CH3CHOH adsorbed on Rh(111) with an F precoverage of 9.9 nm⁻², 1.01 nm² surface supercell by RPBE//rev-vdW-DF2 (remark: the same calculation in rev-vdW-DF2 missed its lab check on clean surfaces; includes a transfer of charge that depends on the cell, and is probably overstated; it binds differently on the clean surface) => E_ads − E_ads(clean surface), positive if weaker -1.68 eV
chd adsorbed on Ru(0001) precovered with 11.8 F per nm², 1.02 nm² cell, chd: 1,3-cyclohexadiene by rev-vdW-DF2 (remark: this method missed its lab check on clean surfaces; includes a transfer of charge that depends on the cell, and is probably overstated; it binds differently on the clean surface) => E_ads − E_ads(clean surface), positive if weaker 1.33 eV
Si3H8 adsorbed on Si-terminated C54-TiSi2(111) precovered with 3.7 N(CH3)2 per nm², 1.36 nm² cell by optB88-vdW//rev-vdW-DF2 (remark: the same calculation in rev-vdW-DF2 missed its lab check on clean surfaces; an adsorbed state may be short-lived; it may split as it lands; it binds differently on the clean surface) => E_ads − E_ads(clean surface), positive if weaker 0.12 eV
HI on N(CH3)2-precovered Mo(110) (4.5 N(CH3)2/nm²), 1.12 nm² surface supercell by RPBE//rev-vdW-DF2 (remark: the same calculation in rev-vdW-DF2 missed its lab check on clean surfaces; the layer rearranges into a higher form than its reference, and a lower one may exist; an adsorbed state may be short-lived) => E_ads − E_ads(clean surface), positive if weaker 0.89 eV
adsorbed SiH2Cl on the Si-terminated CoSi2(111) slab with a preadsorbed iPr-amd coverage of 1.3 nm⁻², 1.49 nm² cell, iPr-amd: N,N'-diisopropylacetamidinate by optB88-vdW//rev-vdW-DF2 (remark: the same calculation in rev-vdW-DF2 missed its lab check on clean surfaces; the clean surface's cell may differ in width) => E_ads − E_ads(clean surface), positive if weaker 0.01 eV